| Crystal | Symmetry | Theory | Remark | Energy of mixing ΔE_mix (reference states: V₂Sn₃Te₁₀ and Mo₂Sn₃Te₁₀, both in space group C2/m) [meV/atom] |
|---|---|---|---|---|
| Sn₃MoVTe₁₀ | Cm | HSE06 hybrid DFT | doubtful: it includes the strain energy of another functional's geometry | -7.646 |